formula & symmetry & theory & ⟨V_Bader⟩(Ba) [Å³] & ⟨V_Bader⟩(B) [Å³] & ⟨V_Bader⟩(O) [Å³] \\
\hline
barium pyroborate & No. 14 & r2SCAN meta-GGA & 25.4 & 1.8 & 17.3 \\